ωB97M-V//ωB97X-D3(BJ) gives MoOCl₃(g) + (CH₃)₂NNH₂(g) → MoO(CH₃N(CH₃)NH)Cl₂(g) + HCl(g) an Eckart tunnelling factor κ at 100 °C for the highest TS of 1, an Eckart tunnelling factor κ at 200 °C for the highest TS of 1, an Eckart tunnelling factor κ at 300 °C for the highest TS of 1 and an Eckart tunnelling factor κ at 400 °C for the highest TS of 1.
ωB97M-V//ωB97X-D3(BJ) predicts that the gas-phase protolysis WH2Cp2 + HN(CH3)2 → WH(N(CH3)2)Cp2 + H2 has an Eckart tunnelling factor κ at 100 °C for the highest TS of 1.3, an Eckart tunnelling factor κ at 200 °C for the highest TS of 1.2, an Eckart tunnelling factor κ at 300 °C for the highest TS of 1.1 and an Eckart tunnelling factor κ at 400 °C for the highest TS of 1.1.
ωB97M-V//ωB97X-D3(BJ) gives the metathesis reaction RuCl₄ + AlI₃ → RuCl₃I + AlClI₂ in the gas phase an Eckart tunnelling factor κ at 100 °C for the highest TS of 1, an Eckart tunnelling factor κ at 200 °C for the highest TS of 1, an Eckart tunnelling factor κ at 300 °C for the highest TS of 1 and an Eckart tunnelling factor κ at 400 °C for the highest TS of 1.
ωB97M-V//ωB97X-D3(BJ) gives the gas-phase insertion SiH(N(CH3)2)3 + GeH2 → CH3N(CH3)Si(GeH3)(N(CH3)2)N(CH3)CH3 an Eckart tunnelling factor κ at 100 °C for the highest TS of 1, an Eckart tunnelling factor κ at 200 °C for the highest TS of 1, an Eckart tunnelling factor κ at 300 °C for the highest TS of 1 and an Eckart tunnelling factor κ at 400 °C for the highest TS of 1.
ωB97M-V//ωB97X-D3(BJ) gives the gas-phase silylation MoO2I2 + SiH2Cl2 → MoO2(SiHCl2)I + HI an Eckart tunnelling factor κ at 100 °C for the highest TS of 1, an Eckart tunnelling factor κ at 200 °C for the highest TS of 1, an Eckart tunnelling factor κ at 300 °C for the highest TS of 1 and an Eckart tunnelling factor κ at 400 °C for the highest TS of 1.
ωB97M-V//ωB97X-D3(BJ) gives the gas-phase addition Mo((CH3)3CN)2Cl2 + BH3 → MoH(BH2NC(CH3)3)((CH3)3CN)Cl2 an Eckart tunnelling factor κ at 100 °C for the highest TS of 1, an Eckart tunnelling factor κ at 200 °C for the highest TS of 1, an Eckart tunnelling factor κ at 300 °C for the highest TS of 1 and an Eckart tunnelling factor κ at 400 °C for the highest TS of 1.
ωB97M-V//ωB97X-D3(BJ) gives the protonolysis reaction SiH(CH₃)₃(g) + CH₃CH₂OH(g) → SiH(CH₃)₂(OCH₂CH₃)(g) + CH₄(g) an Eckart tunnelling factor κ at 100 °C for the highest TS of 2.1, an Eckart tunnelling factor κ at 200 °C for the highest TS of 1.6, an Eckart tunnelling factor κ at 300 °C for the highest TS of 1.3 and an Eckart tunnelling factor κ at 400 °C for the highest TS of 1.2.
ωB97M-V//ωB97X-D3(BJ) predicts that the protonolysis reaction ReF₆(g) + HI(g) → ReF₅I(g) + HF(g) has an Eckart tunnelling factor κ at 100 °C for the highest TS of 1.9, an Eckart tunnelling factor κ at 200 °C for the highest TS of 1.5, an Eckart tunnelling factor κ at 300 °C for the highest TS of 1.3 and an Eckart tunnelling factor κ at 400 °C for the highest TS of 1.2.
ωB97M-V//ωB97X-D3(BJ) predicts that the gas-phase ligand exchange Mo(CH2CHCH2)Cp(CO)2 + AlI3 → MoCpI(CO)2 + Al(CH2CHCH2)I2 has an Eckart tunnelling factor κ at 100 °C for the highest TS of 1, an Eckart tunnelling factor κ at 200 °C for the highest TS of 1, an Eckart tunnelling factor κ at 300 °C for the highest TS of 1 and an Eckart tunnelling factor κ at 400 °C for the highest TS of 1.
ωB97M-V//ωB97X-D3(BJ) gives HfI₄ + (CH₃)₂NNH₂ → Hf(CH₃N(CH₃)NH)I3 + HI (protonolysis, gas phase) an Eckart tunnelling factor κ at 100 °C for the highest TS of 1, an Eckart tunnelling factor κ at 200 °C for the highest TS of 1, an Eckart tunnelling factor κ at 300 °C for the highest TS of 1 and an Eckart tunnelling factor κ at 400 °C for the highest TS of 1.
ωB97M-V//ωB97X-D3(BJ) predicts that the protonolysis reaction TaI₅(g) + CH₃SH(g) → Ta(CH₃S)I₄(g) + HI(g) has an Eckart tunnelling factor κ at 100 °C for the highest TS of 1.2, an Eckart tunnelling factor κ at 200 °C for the highest TS of 1.1, an Eckart tunnelling factor κ at 300 °C for the highest TS of 1.1 and an Eckart tunnelling factor κ at 400 °C for the highest TS of 1.1.
ωB97M-V//ωB97X-D3(BJ) gives the gas-phase protolysis Pt(CH3O)(CH3)(cod) + CH3OH → Pt(CH3O)2(cod) + CH4 (cod: 1,5-cyclooctadiene) an Eckart tunnelling factor κ at 100 °C for the highest TS of 5.4, an Eckart tunnelling factor κ at 200 °C for the highest TS of 2.5, an Eckart tunnelling factor κ at 300 °C for the highest TS of 1.8 and an Eckart tunnelling factor κ at 400 °C for the highest TS of 1.5.